{"formula": "Cu₂Ta₃", "sg": "I4/mmm, No. 139", "xc": "DFT-PBEsol", "bulk modulus [GPa]": 198}
{"formula": "Li₂MgS₄Si", "sg": "C2, No. 5", "xc": "DFT-r2SCAN", "absorption edge at α = 10 μm⁻¹ [eV]": 4.786, "reflectance at 589 nm [%]": 13.25, "RI at 589 nm": 2.145, "extinction coefficient k at 589 nm": 0.000, "RI at 193 nm": 2.519, "extinction coefficient k at 193 nm": 1.482}